{"compound": "amorphous InGaZnO4", "system": "Ga atom (bonded to 4 O at 1.80 to 1.91 Å), pristine structure from quench run 2", "method": "HSE06 on r2SCAN geometries", "remark": "such values missed their lab check; a learned potential made the glass", "⁷¹Ga C_Q [MHz]": 29.2}